| crystal | symmetry | functional | B_0 [GPa] |
|---|---|---|---|
| trigonal Fe3GaSi2 | P-3m1 | r²SCAN | 252 |
| Mn5Ga2Al | I4/mmm | r²SCAN | 72 |